Formula  Symmetry  System  Theory  Result
rock-salt ZrN  Fm-3m  -  RPBE  density of states within about 0.2 eV of the Fermi level 0.340 states/eV per atom; mean Fermi velocity 10.11 10⁵ m/s
CsCl-type AlRu  -  biaxially strained by +1% in the (001) plane  PBEsol  density of states within about 0.2 eV of the Fermi level 0.798 states/eV per atom; mean Fermi velocity 5.530 10⁵ m/s; energy relative to the unstrained cell 2.561 meV/atom; mean in-plane stress, positive in tension 3.222 GPa